DFT results

α-cristobalite SiO2(101) with a single-silanol density of 4.9 nm⁻², band of the antisymmetric deformation of CH3 bonded to Si (6 modes per cell) at the reacting site before the step O-SiMe3* + InMe3 → O-InMe2* + SiMe4 (earlier: SiMe3(NMe2) binds at O-H and loses NMe2 as HNMe2), 1.6 nm² per periodic cell by rev-vdW-DF2 (remark: such values missed their lab check in r2SCAN+rVV10) => intensity-weighted average harmonic wavenumber 1414 cm^-1
a-Si3N4 surface model with NH2 and NH terminations (areal densities of 4.3 and 4.3 nm⁻², respectively), band of the antisymmetric deformation of CH3 bonded to N (12 modes per cell) at the reacting site after the step N-H* + Hf(NMe2)4 → N-Hf(NMe2)3* + HNMe2, 1.2 nm² per periodic cell by GGA-PBEsol (remark: such values missed their lab check in r2SCAN+rVV10; one small patch, and a learned potential made the glass; the product may have lower forms) => intensity-weighted average harmonic wavenumber 1408 cm^-1
(2×1) reconstruction of clean Ge(001), band of the Ge-H stretch of GeH bonded to three Ge (one mode per cell) at the reacting site after the step PH3(g) → PH2* + H* (at the two atoms of one dimer (bare Ge and bare Ge)), 2.6 nm² per periodic cell by GGA-PBEsol (remark: the product may have lower forms) => vibrational frequency in the harmonic approximation 1991 cm^-1
bare ruthenium (0001) substrate, band of the umbrella of CH3 bonded to three Ru (one mode per cell) at the reacting site after the step InMe3 → InMe2* + Me*, 1.0 nm² per periodic cell by rev-vdW-DF2 (remark: such values missed their lab check in r2SCAN+rVV10; the product may have lower forms) => vibrational frequency in the harmonic approximation 1158 cm^-1
amorphous InGaZnO4 surface carrying 6.9 × 10¹⁴ OH/cm², band of the antisymmetric C-H stretch of CH3 bonded to C (4 modes per cell) at the reacting site before the step O-H* + O-SiH2(NEt2)* → (O)2SiH2* + HNEt2 (earlier: SiH2(NEt2)2 binds at O-H and loses NEt2 as HNEt2), 1.2 nm² per periodic cell by rev-vdW-DF2 (remark: such values missed their lab check in r2SCAN+rVV10; one small patch, and a learned potential made the glass) => intensity-weighted average harmonic wavenumber 3009 cm^-1
C-type O3Y2, N–N complex (N(O)–N(O)), charge +2, C2 symmetry, local vibrational mode: the only one, mainly a stretch of N-N by RPBE at r2SCAN's lattice (remark: its lab check passed, but had no case like this) => vibrational frequency in the harmonic approximation 1407 cm^-1
GaN(10-10) slab with a single H adsorbed on every top-layer N and a single NH2 on every top-layer Ga, band of the free N-H stretch of hydrogen-bonded NH2 bonded to Ga (one mode per cell) at the reacting site after the step N-H* + HfCl4 → N-HfCl3* + HCl, 1.0 nm² per periodic cell by rev-vdW-DF2 (remark: the product may have lower forms) => vibrational frequency in the harmonic approximation 3404 cm^-1
bare (100) facet of MgO, band of the C-H stretch of CH3 bonded to N (the highest in wavenumber of 3 such; 2 modes per cell) at the reacting site after the step SiMe3(NMe2) → SiMe3* + NMe2*, 1.4 nm² per periodic cell by HSE06-D3(BJ) (remark: such values missed their lab check in r2SCAN+rVV10; the product may have lower forms) => intensity-weighted average harmonic wavenumber 3068 cm^-1
4H-SiC (P63mc), B on C's site next to Cl on C's site, 4H polytype, charge -1, C1 symmetry, local vibrational mode: the only one, mainly a stretch of Si-B by RPBE at r2SCAN's lattice (remark: may lie within the host's longitudinal optical band) => vibrational frequency in the harmonic approximation 967 cm^-1
hydroxylated α-Al2O3(0001), with 15.3 bridging OH per nm², band of the O-H stretch of hydrogen-bonded OH bonded to two Al and Ru (the lower in wavenumber of 2 such; one mode per cell) at the reacting site after the step O-H* + RuCp2 → O-Ru(C5H5)* + CpH, 1.4 nm² cell by GGA-PBEsol (remark: such values missed their lab check in r2SCAN+rVV10; the product may have lower forms) => vibrational frequency in the harmonic approximation 3317 cm^-1
bare iridium (111) substrate, band of the scissor of SiH2 bonded to three Ir (one mode per cell) at the reacting site before the step SiH3* → SiH2* + H* (earlier: SiH4 dissociates at its bond to H), 1.0 nm² per periodic cell by rev-vdW-DF2 (remark: such values missed their lab check in r2SCAN+rVV10; one H had left the Si atom beforehand, which the equation doesn't show) => vibrational frequency in the harmonic approximation 922 cm^-1
amorphous HfO2 with 6.7 OH per nm², band of the bend of OH bonded to two Hf (mixed with the antisymmetric Hf-O stretch of O bonded to two Hf; the 4th highest in wavenumber of 5 such; one mode per cell) at the reacting site before the step O-HfCl3* + H2O → O-HfCl2(OH)* + HCl (earlier: HfCl4 binds at O-H and loses Cl as HCl), 1.2 nm² cell by GGA-PBEsol (remark: such values missed their lab check in r2SCAN+rVV10; one small patch, and a learned potential made the glass) => vibrational frequency in the harmonic approximation 812 cm^-1
2H-MoS2, C–Cl complex (C(S)–Cl(S)), 2H polytype, at the measured lattice, charge 0, C3v symmetry, local vibrational mode: the highest of 2, 2-fold degenerate by RPBE => vibrational frequency in the harmonic approximation 606 cm^-1
Mo(110) bearing 0.5 ML O at threefold hollow sites in a (2×1) arrangement, band of the symmetric Mo-N stretch of N bonded to two C and two Mo (mixed with the torsion of CH3 bonded to N; motion of the slab's own bonds; one mode per cell) at the reacting site after the step SiMe3(NMe2) → SiMe3* + NMe2*, 1.1 nm² per periodic cell by rev-vdW-DF2 (remark: such values missed their lab check in r2SCAN+rVV10; the product may have lower forms; less sure, as it couples to atoms that were held) => vibrational frequency in the harmonic approximation 337 cm^-1
bare (110) facet of InP, band of the antisymmetric C-H stretch of CH3 bonded to N (the lower in wavenumber of 2 such; one mode per cell) at the reacting site after the step SiMe3(NMe2) → SiMe3* + NMe2*, 1.5 nm² per periodic cell by r2SCAN+rVV10 (remark: the product may have lower forms) => vibrational frequency in the harmonic approximation 2933 cm^-1, anharmonic vibrational frequency in the Morse approximation 2801 cm^-1, vibrational wavenumber in the harmonic approximation with hydrogen exchanged for deuterium 2168 cm^-1
AsGa, O–vacancy complex (O(As)–V(Ga)), charge -2, C3v symmetry, local vibrational mode: the only one, 2-fold degenerate by HSE06 at r2SCAN's lattice (remark: the cell may be too small) => harmonic frequency calculated in the 64-atom host supercell with one k-point 403 cm^-1